Simulation summary

formula & case & theory & remark & Ru 3d5/2 binding energy shift relative to the substrate peak [eV] \\
\hline
pristine RuAl (110) facet & surface Ru atom (bonded to 6 Al and 4 Ru, and to 2 C of the adsorbate; 0.2 Å above the adsorbate-free surface's top heavy atom; one of 2 alike) beside reacted Cr(CO)6 (split into C5CrO5 (on Al and Ru) and CO (on Al and Ru)), coverage 1.00 per nm² & PBEsol ΔSCF on r2SCAN+rVV10 geometries & its lab check passed, but had no case like this; other products may be lower & 0.48 \\